Computed values

compound, space group, method, remark, result, measured
trigonal B₃CaF₁₂Na, "P312, no. 149", r2SCAN+rVV10, -, magnetic moment per atom 0.00 Bohr magnetons per atom, -
cubic AsB, "F4̄3m, no. 216", "r2SCAN, of the electrons alone", -, refr. index 3.053; birefringence Δn 0.000, "refractive index 3.29 (zincblende, 298 K)"
cubic PRhS, "P2₁3, no. 198", GW (G0W0 from r2SCAN), -, calculated bandgap energy 2.12 eV, -
NaPF6, P6322, PBEsol, -, magnetic moment per atom 0.00 Bohr magnetons per atom, -
α-BaHfO₈P₂, -, r2SCAN, without LO-TO splitting, highest-frequency Γ mode without LO–TO splitting 1197 cm-1, -
orthorhombic ClGaO, "Pca2₁, no. 29", r2SCAN+rVV10, -, calculated bandgap energy 3.39 eV, -
γ-AgI, -, "r2SCAN+D4, averaged at 300 K", -, avg. m_h* 0.83 m_e, -
Ca7Hg5O6Br12, Pm, "HSE06, on the structure from r2SCAN+rVV10, of the electrons alone, at long wavelengths", -, refractive index from the HSE06 hybrid functional 1.896; HSE06 birefringence 0.147, -